rhombohedral Cu3Pt2 (R-3m) by PBEsol → DOS within ~0.2 eV of EF 0.371 states/eV per atom
tetragonal Cu2Ge4TaTi (P4mm) by optB88-vdW → DOS within ~0.2 eV of EF 0.206 states/eV per atom
tetragonal CuPt3 (I4/mmm) by r2SCAN+rVV10 → DOS within ~0.2 eV of EF 1.180 states/eV per atom, average Fermi velocity 2.737 10⁵ m/s
rhombohedral CSiTi2 (R3m) by HSE12s → DOS within ~0.2 eV of EF 0.338 states/eV per atom, average Fermi velocity 5.955 10⁵ m/s
hexagonal FeGe, uniaxial strain ε = -2.4% along [1-100] by HSE06 → DOS within ~0.2 eV of EF 0.302 states/eV per atom, DOS spin polarization near EF -8.38 %, largest atomic spin magnetic moment 2.900 μ_B, energy relative to the unstrained structure 5.541 meV/atom, applied uniaxial stress (σ > 0 for tension) -4.859 GPa; vs measured: unstrained FeGe (hexagonal, P6/mmm): ordered moment = 1.67 μB (for Fe, 4.2 K)
rhombohedral HfPSiZr (R3m) by LAK → DOS within ~0.2 eV of EF 0.566 states/eV per atom, average Fermi velocity 3.370 10⁵ m/s
tetragonal Al2AuPt2Ru (P-4m2), at the lattice parameters of RuPt2CuAl2 by LDA → DOS within ~0.2 eV of EF 0.625 states/eV per atom
tetragonal LaNiRuSi2 (I-4m2), at the lattice parameters of LaNiRuGe2 by r2SCAN+rVV10 → DOS within ~0.2 eV of EF 0.550 states/eV per atom